First-principles data

## tetragonal ordered Mg0.5Zn0.5Te (space group P-4m2)
HSE06 results
computed smallest direct gap: 2.609 eV

## tetragonal H4KNS4W (space group I-4)
HISS results
computed band gap: 3.2 eV